Formula  Symmetry  System  Method  Misfit strain for the best simple match to 4H-SiC(0001) [%]  Misfit strain for the best symmetry-preserving match to 4H-SiC(0001) [%]  Lattice mismatch strain on 4H-SiC(0001) (best simple match that preserves symmetry) [%]  Smallest commensurate supercell area on 4H-SiC(0001) with strain ≤ 2% [Å²]
YSc2Ti3B12  P6/mmm  substrate: SiC(0001)  r2SCAN meta-GGA  0.5  0.5  0.5  8